## tetragonal InGaAl2Sb4 [P-4m2, #115]
PET-OMat-S (machine-learned potential) results
bulk modulus B0: 43 GPa

## Bi3AsSeTe5 [Cm]
PET-OMAD-S (machine-learned potential) results
bulk modulus B0: 37 GPa

## trigonal ZrWMo2N4 [P-3m1, #164]
SevenNet-l3i5 (machine-learned potential) results
bulk modulus B0: 394 GPa

## rhombohedral zinc(II) chloride [R-3m, #166]
PET-OMAD-S+D3(BJ) (machine-learned potential) results
bulk modulus B0: 29 GPa
lab value: ZnCl2 (distorted CdI2 type): bulk modulus 45 GPa (high-pressure form)

## trigonal CdHgS2 [P3m1, #156]
DFT-PBEsol results
bulk modulus B0: 61 GPa

## trigonal CrMoN2 [P-3m1, #164]
MACE-MPA-0 (machine-learned potential) results
bulk modulus B0: 411 GPa

## Ga2AlP2Sb [P3m1]
DFT-PBEsol results
bulk modulus B0: 70 GPa

## orthorhombic InGaAlSb3 [Imm2, #44]
DFT-PBE results
bulk modulus B0: 41 GPa